Calculated properties

r2SCAN meta-GGA gives Hf migration by the interstitial mechanism in Al2O3 in C2/m (θ-phase, charge +4) (remark: The lowest form distorts the whole of the smaller supercell, so paths through it had only the larger one's lighter search; In r2SCAN a form with the displaced host atom further from the guest, or the host further rearranged, lies up to 0.3 eV below the lowest compact form) a migration energy (Em) parallel to [0 1 0] of 1.99 eV, an upper limit on E_mig for (1 0 0) in-plane diffusion of 2.92 eV and a 3D migration energy Em (upper bound) of 3.18 eV. RPA+ on HSE06's orbitals gives cobalt hopping between interstitial positions in GaP (q = 0, unpaired electrons: 1) (remark: The search reached its limit of time before it had tried every likely hop, so a lower path is likelier than usual) a migration energy for three-dimensional diffusion of 0.23 eV. RPA+ on HSE06's orbitals predicts that carbon hopping between interstitial positions in bixbyite In2O3 (q = +4) (remark: this method missed its lab check) has a migration energy for three-dimensional diffusion of 1.81 eV. r2SCAN meta-GGA predicts that P migration by the interstitial mechanism in AlN in P63mc (wurtzite, charge -1) has a migration barrier in all three dimensions of 1.42 eV. RPA+ on HSE06's orbitals predicts that Sb migration by the vacancy mechanism in SiC (3C, on Si's site, paired with a vacancy of Si, charge 0, unpaired electrons: 1) (remark: The program warned of lost_moment; this method missed its lab check) has a migration energy for three-dimensional diffusion of 5.12 eV. HSE06 hybrid DFT predicts that Ag migration by the interstitial mechanism in BN in F-43m (zinc-blende, charge 0, unpaired electrons: 1) has a migration barrier in all three dimensions of 2.79 eV. r2SCAN meta-GGA gives beryllium hopping between interstitial positions in polar orthorhombic HfO2 (q = +2) (remark: this method missed its lab check) an energy barrier to migration along [0 0 1] of 0.85 eV. CCSD(T) embedded in RPA+ predicts that fluorine hopping between interstitial positions in GaN (q = -1) (remark: this method missed its lab check) has an energy barrier to migration along [0 0 1] of 2.07 eV.